We ran PBEsol ΔSCF on r2SCAN+rVV10 geometries on a surface Pt atom (bonded to 9 Pt, and to Ga of the adsorbate; level with the adsorbate-free surface's top heavy atom; one of 3 alike) beside reacted GaEt3 (split into C2H5Ga (on Pt) and 2 × C2H5 (on Pt)) on bare Pt(111) (coverage 0.94 per nm²) (remark: its lab check passed, but had no case like this; other products may be lower) and found that its core-level Pt 4f7/2 binding energy (from the Fermi level, calibrated to one measured line) is 71.01 eV and its core-level Pt 4f7/2 binding-energy shift (relative to the substrate's own line) is -0.05 eV.